## BaSrGe$_2$Se$_4$ in No. 10
r²SCAN results
average nearest-neighbor distance at the 6-coordinate Ge site: 2.926 Å

## Sc$_6$GeC in No. 10
r²SCAN results
average nearest-neighbor distance at the 6-coordinate Ge site: 2.689 Å